Calculated properties

1. Na$_{2}$CaSiO$_{4}$ (sodium calcium orthosilicate) (#82): HSE06 calculated band gap 5.2 eV
2. InCr$_{3}$Se$_{6}$ (#148): HSE06 calculated band gap 0.5 eV
3. SrHgS$_{2}$ (#166): HSE06 calculated band gap 3.2 eV
4. LiCu$_{3}$Te$_{2}$ (#166): HSE06 calculated band gap 1.4 eV
5. In$_{2}$SiF$_{6}$ (#225): G0W0 with spin-orbit coupling calculated band gap 6.5 eV
6. KNa(NO$_{2}$)$_{2}$ (#2): PBEsol calculated band gap 2.2 eV
7. La$_{4}$O$_{5}$Te (#119): HSE06 calculated band gap 2.1 eV
8. SrHg2GeF6 (Fm-3m): r2SCAN calculated band gap 3.4 eV